DFT results

| Formula | Symmetry | Case | Functional | Remark | Result |
|---|---|---|---|---|---|
| MgFeO2 | P4/mmm | - | SevenNet-l3i5 (machine-learned potential) | - | elastic stiffness c11 255.7 GPa; elastic stiffness c12 158.0 GPa; elastic stiffness c13 -6.93 GPa; elastic stiffness c33 217.8 GPa; elastic stiffness c44 -13.66 GPa |
| KLiNb₂O₆ | R3 | - | MACE-MPA-0+D3(BJ) (machine-learned potential) | - | elastic stiffness c11 124.0 GPa; elastic stiffness c12 21.17 GPa; elastic stiffness c13 34.67 GPa; elastic stiffness c33 183.8 GPa; elastic stiffness c44 -12.30 GPa |
| MnLi2Sn | Fm-3m | - | PBE | - | elastic stiffness c11 47.11 GPa; elastic stiffness c12 36.06 GPa; elastic stiffness c44 53.19 GPa; Poisson's ratio (Hill) 0.257 |
| RbMn₂AsSe | I4̄m2 | - | MACE-MPA-0 (machine-learned potential) | not the ground state | elastic stiffness c11 53.51 GPa; elastic stiffness c12 27.85 GPa; elastic stiffness c13 10.32 GPa; elastic stiffness c33 34.20 GPa; elastic stiffness c44 -36.46 GPa |
| cubic Ag₂O | Pn3̄m | - | PBEsol+SOC | - | elastic stiffness c11 89.43 GPa; elastic stiffness c12 87.29 GPa; elastic stiffness c44 -2.33 GPa |
| ZnBi₂GeO₆ | R3 | - | MACE-MPA-0 (machine-learned potential) | - | elastic stiffness c11 182.1 GPa; elastic stiffness c12 105.1 GPa; elastic stiffness c13 27.40 GPa; elastic stiffness c33 115.9 GPa; elastic stiffness c44 19.28 GPa |
| full-Heusler MoCo₂Ge | - | - | PET-OMat-S (machine-learned potential) | - | elastic stiffness c11 80.76 GPa; elastic stiffness c12 259.8 GPa; elastic stiffness c44 52.91 GPa |
| InSb | R-3m | at 2 GPa | PET-OMAD-S (machine-learned potential) | - | elastic stiffness c11 75.59 GPa; elastic stiffness c12 55.67 GPa; elastic stiffness c13 46.81 GPa; elastic stiffness c33 77.53 GPa; elastic stiffness c44 3.56 GPa |
| CeTi₂Ge₂Sb | P4mm | - | MACE-MPA-0 (machine-learned potential) | - | elastic stiffness c11 90.76 GPa; elastic stiffness c12 62.00 GPa; elastic stiffness c13 35.74 GPa; elastic stiffness c33 87.92 GPa; elastic stiffness c44 -25.77 GPa |
| ScBN₂ | R3̄m | - | PET-OMat-S (machine-learned potential) | - | elastic stiffness c11 241.8 GPa; elastic stiffness c12 342.8 GPa; elastic stiffness c13 112.9 GPa; elastic stiffness c33 575.3 GPa; elastic stiffness c44 -6.81 GPa |
| Pt2Cu3Al3 | P-6m2 | - | SevenNet-l3i5 (machine-learned potential) | - | elastic stiffness c11 178.1 GPa; elastic stiffness c12 158.7 GPa; elastic stiffness c13 79.23 GPa; elastic stiffness c33 246.0 GPa; elastic stiffness c44 -3.91 GPa |
| PbCdSeTe | R3m | using the PbZnSeTe cell parameters | rVV10 | - | elastic stiffness c11 43.68 GPa; elastic stiffness c12 25.02 GPa; elastic stiffness c13 24.89 GPa; elastic stiffness c33 53.60 GPa; elastic stiffness c44 0.23 GPa |
| ScOBiS2 | P4/nmm | - | r²SCAN+D3(BJ) | doubtful: the cell is unstable against strain in DFT | elastic stiffness c11 158.4 GPa; elastic stiffness c12 61.14 GPa; elastic stiffness c13 43.04 GPa; elastic stiffness c33 91.75 GPa; elastic stiffness c44 -23.92 GPa |
| Pt2MnGa | Fm-3m | on the lattice of Co2MnGa | CHGNet 0.3.0 (machine-learned potential) | - | elastic stiffness c11 476.4 GPa; elastic stiffness c12 605.0 GPa; elastic stiffness c44 206.0 GPa |
| NaCuLu2O4 | I-4m2 | - | MACE-MPA-0 (machine-learned potential) | - | elastic stiffness c11 170.6 GPa; elastic stiffness c12 176.9 GPa; elastic stiffness c13 74.68 GPa; elastic stiffness c33 102.6 GPa; elastic stiffness c44 51.60 GPa |
| Co₂RuSi | Fm3̄m | - | PBE | doubtful: the cell is unstable against strain in DFT | elastic stiffness c11 192.2 GPa; elastic stiffness c12 228.8 GPa; elastic stiffness c44 78.92 GPa |
| AgSbBr₄ | P3m1 | - | LDA | doubtful: the cell is unstable against strain in DFT | elastic stiffness c11 14.36 GPa; elastic stiffness c12 31.21 GPa; elastic stiffness c13 13.36 GPa; elastic stiffness c33 24.85 GPa; elastic stiffness c44 5.92 GPa |
| CsMgBiH₆ | P3m1 | - | PBEsol | doubtful: the cell is unstable against strain in DFT | elastic stiffness c11 6.93 GPa; elastic stiffness c12 15.00 GPa; elastic stiffness c13 7.10 GPa; elastic stiffness c33 14.44 GPa; elastic stiffness c44 4.39 GPa |
| AuSn₃ | I4/mmm | - | MACE-MPA-0 (machine-learned potential) | - | elastic stiffness c11 45.00 GPa; elastic stiffness c12 82.79 GPa; elastic stiffness c13 59.24 GPa; elastic stiffness c33 63.67 GPa; elastic stiffness c44 -0.30 GPa |
| CuNi₂Sn | Fm3̄m | - | PET-OMat-S (machine-learned potential) | - | elastic stiffness c11 145.6 GPa; elastic stiffness c12 153.0 GPa; elastic stiffness c44 86.07 GPa |
| Mg₂SnZn₂O₅ | R3m | - | MACE-MPA-0 (machine-learned potential) | - | elastic stiffness c11 87.85 GPa; elastic stiffness c12 142.9 GPa; elastic stiffness c13 50.65 GPa; elastic stiffness c33 197.2 GPa; elastic stiffness c44 -146.3 GPa |
| AuCu3-type YSn3 | Pm-3m | on the lattice of YPb3 | PET-MAD-S 1.6 (machine-learned potential) | - | elastic stiffness c11 43.15 GPa; elastic stiffness c12 45.04 GPa; elastic stiffness c44 9.04 GPa |
| fluorite-type ZrH₂ | - | - | rev-vdW-DF2 | doubtful: the cell is unstable against strain in DFT | elastic stiffness c11 101.1 GPa; elastic stiffness c12 162.9 GPa; elastic stiffness c44 -25.82 GPa |
| TiO₂ | P4₂/nmc | using the ZrO₂ cell parameters | rigid-ion Morse (force field) | - | elastic stiffness c11 273.2 GPa; elastic stiffness c12 172.4 GPa; elastic stiffness c13 27.99 GPa; elastic stiffness c33 344.4 GPa; elastic stiffness c44 -90.83 GPa |
| Al₂InGaO₆ | P6̄m2 | - | MACE-MPA-0 (machine-learned potential) | - | elastic stiffness c11 245.6 GPa; elastic stiffness c12 256.0 GPa; elastic stiffness c13 81.00 GPa; elastic stiffness c33 260.8 GPa; elastic stiffness c44 79.21 GPa |
| fcc Mo | - | - | PBEsol | doubtful: the cell is unstable against strain in DFT | elastic stiffness c11 128.5 GPa; elastic stiffness c12 322.4 GPa; elastic stiffness c44 -2.49 GPa |
| Na₂O | Pn3̄m | - | LDA | - | elastic stiffness c11 30.09 GPa; elastic stiffness c12 37.09 GPa; elastic stiffness c44 13.06 GPa |
| NiIn₃ | P4/mmm | - | MACE-MPA-0 (machine-learned potential) | - | elastic stiffness c11 74.51 GPa; elastic stiffness c12 52.81 GPa; elastic stiffness c13 37.18 GPa; elastic stiffness c33 62.79 GPa; elastic stiffness c44 -0.81 GPa |
| AgAu₂Sn | F4̄3m | - | PET-MAD-S 1.6 (machine-learned potential) | - | elastic stiffness c11 81.22 GPa; elastic stiffness c12 101.4 GPa; elastic stiffness c44 20.27 GPa |
| KAg₂BN₂ | I4/mmm | - | PET-OMat-S (machine-learned potential) | - | elastic stiffness c11 62.00 GPa; elastic stiffness c12 68.13 GPa; elastic stiffness c13 60.33 GPa; elastic stiffness c33 114.1 GPa; elastic stiffness c44 9.30 GPa |
| KRbPt2O3 | R-3m | - | CHGNet 0.3.0 (machine-learned potential) | - | elastic stiffness c11 80.95 GPa; elastic stiffness c12 42.28 GPa; elastic stiffness c13 -2.61 GPa; elastic stiffness c33 22.83 GPa; elastic stiffness c44 -2.46 GPa |
| ZnSnO₂ | P4mm | - | SevenNet-0+D3(BJ) (machine-learned potential) | doubtful: it relaxed to a cell whose proportions differ from the given one's by over 8% | elastic stiffness c11 82.10 GPa; elastic stiffness c12 61.22 GPa; elastic stiffness c13 8.38 GPa; elastic stiffness c33 34.28 GPa; elastic stiffness c44 -3.62 GPa |